We ran DFT (PBEsol) on the (101) surface of Fe5Al4Si (P4/mmm) (5.5 Å film) and found that its net magnetization is 0.68 μB/atom.